| Formula | Symmetry | Functional | Maximum local moment m_max [Bohr magnetons] | Magnetization [T] | abs((N_↑ − N_↓)/(N_↑ + N_↓)) at EF [%] |
|---|---|---|---|---|---|
| V3PdSb3 | P3112 | r2SCAN+rVV10 | 2.10 | 0.09 | 74 |